Simulation summary

Compound	Space group	Case	Method	Calculated band gap [eV]	lab value
AgInS₂ (silver indium sulfide)	No. 216	-	PBE	1.5	AgInS2 (tetragonal chalcopyrite-type): band gap = 1.87 eV
KPdF₃	No. 62	-	HSE06	3.7	-
SnSb2	P-3m1	-	r2SCAN	0.0	-
Rb₂O₃(ClO₄)	No. 38	-	HSE06	3.5	-
Cs₃AgTe	No. 194	-	HSE06	2.0	-
Li₂BaZn₂O₄	No. 12	-	TASK	3.9	-
InSnCl₃	No. 33	-	HSEsol	3.3	-
Sb₆O₁₃	No. 8	-	HSE06	2.9	-
Ba₂PdI₄	No. 123	-	HSE06	0.0	-
PtI3Cl	Cc	-	r²SCAN+rVV10	0.6	-
Lu2ZrO4(SeO4)	I-42m	-	HSE06	4.4	-
NaFeCrO₅	No. 4	-	r²SCAN+U	2.1	-
CsBaCl₃	No. 62	-	PBE	5.1	-
Na2ZnGeO4	Pc	-	HSE06	4.5	-
LiMgAlH₆	No. 163	-	r2SCAN	4.0	-
CsCu₂IBr₂	No. 11	-	HSE06	3.3	-
KCaP	No. 216	-	HSE06	2.3	-
K₂Cu₃InS₄	No. 21	-	PBE	0.6	-
CsKCa2F6	Fm-3m	no spin	r2SCAN	7.5	-
K3CuZn2As3	P-62m	-	r²SCAN+rVV10	0.0	-
Ca₄Y₂Th₂Te₁₁	No. 164	-	r²SCAN+rVV10	1.2	-
CaIrZn4	Cmcm	no spin	r2SCAN	0.0	-
Ba₂SrWO₆	No. 5	-	HSEsol	3.2	-
PbBiO2I	I4mm	-	HSE06	2.6	PbBiO2I (I4/mmm): optical gap = 1.92 eV (powder, diffuse reflectance)
LiCuO2	C2/m	-	r²SCANh	1.8	-
antifluorite magnesium stannide	-	-	HSE06	0.2	band gap = 0.21 eV (antifluorite, 298 K)
Pb₂TiO₄	No. 44	-	HSE06	2.8	-
KTlCl₄	No. 14	-	HSE06	2.9	-
KNaCdTe₂	No. 10	-	HSE06	2.0	-
LaEuFe₂O₆	No. 31	-	r²SCAN+U	0.2	-
CsNaBaBr₄	No. 62	-	HSEsol	5.0	-
Nb₃Bi₂	No. 166	-	r2SCAN	0.0	-